Computed values

[r²SCAN] stannite copper cadmium germanium selenide [I-42m, No. 121]: magnetization M = 0.0 μ_B/atom
[HSE] Er₂TeO₆ [P4₂/mnm, No. 136] (remark: 4f moments left out): magnetization M = 0.0 μ_B/atom
[r²SCAN] Ag₃ZnIn [P-1, No. 2]: magnetization M = 0.0 μ_B/atom
[r2SCANh] Ag₂FeI₄ [I-42m, No. 121]: magnetization M = 0.0 μ_B/atom
[r2SCAN+rVV10] La₃CuGeSe₇ [P6₃, No. 173]: magnetization M = 0.0 μ_B/atom
[r²SCAN] Ca3Ag2Ge [P-3m1]: magnetization M = 0.0 μ_B/atom
[r2SCAN+rVV10] MgAu₂ [Cmcm, No. 63]: magnetization M = 0.0 μ_B/atom
[r²SCAN] Ca2ZrF8 [P-421c]: magnetization M = 0.0 μ_B/atom
[r²SCAN] Lu₂WO₆ [P2₁2₁2₁, No. 19]: magnetization M = 0.0 μ_B/atom
[r²SCAN] Ba₄Ag₃Mn₂O₄S₄ [Ibam, No. 72] (remark: the magnetic order is undecided): magnetization M = 0.0 μ_B/atom
[r²SCAN] VSb₆O₁₂ [R-3, No. 148]: magnetization M = 0.0 μ_B/atom
[r2SCAN+U+rVV10] LiMo₂O₄ [Imma, No. 74]: magnetization M = 0.0 μ_B/atom